- amorphous In-Zn oxide (In:Zn = 2:1), In atom (bonded to 5 O; 3.51 Å from the defect) at interstitial H (charge +1; as a hydroxyl; nearest metals In at 2.7 Å, In at 2.8 Å, Zn at 2.8 Å, In at 2.9 Å and In at 3.1 Å): r2SCAN (remark: such values missed their lab check, which had only other elements; a learned potential made the glass) C_Q(¹¹⁵In) -121 MHz, asymmetry parameter of the nuclear quadrupole interaction 0.82
- amorphous ternary oxide containing indium and zinc in a mole ratio of 5 to 1, In atom (bonded to 5 O at 2.03 to 2.39 Å), pristine, quenched model 5: HSE06 on r2SCAN geometries (remark: such values missed their lab check, which had only other elements; a learned potential made the glass; the sign means little, as η is near 1) C_Q(¹¹⁵In) -335 MHz